DFT results

According to DFT (r2SCAN), O6Ti2W [P42/mnm, #136] has a total magnetic moment per atom of 0.00 μB/atom.
At the DFT (r2SCAN) level, Al3Ge4Sc2Zn [Pm, #6] shows a total magnetic moment per atom of 0.00 μB/atom.
At the DFT (r2SCAN) level, copper antimony disulfide [Pnma, #62] shows a total magnetic moment per atom of 0.00 μB/atom.
According to r2SCAN+rVV10, AlS3Y [Ama2, #40] has a total magnetic moment per atom of 0.00 μB/atom.
At the DFT (r2SCAN) level, Sr2CoTeO6 [P21/c] shows a total magnetic moment per atom of 0.00 μB/atom.
At the hybrid DFT (HSE06) level, Ca6O8Sn [Fm-3m, #225] shows a total magnetic moment per atom of 0.00 μB/atom.
According to DFT (r2SCAN), GeMn2Ni5 [P4/mmm, #123] has a total magnetic moment per atom of 1.32 μB/atom.
According to DFT (r2SCAN), AgGaMg2S4 [Pmn21, #31] has a total magnetic moment per atom of 0.00 μB/atom.
At the r2SCAN+rVV10 level, Al5Mg [P6/mmm, #191] shows a total magnetic moment per atom of 0.00 μB/atom.
At the DFT (r2SCAN) level, AsGaPd5 [P4/mmm, #123] shows a total magnetic moment per atom of 0.00 μB/atom.
According to DFT-PBEsol, P15Tb16W [Im-3m, #229] (remark: 4f moments left out) has a total magnetic moment per atom of 0.00 μB/atom.
At the DFT (r2SCAN) level, Hf3OZr [R-3, #148] shows a total magnetic moment per atom of 0.00 μB/atom.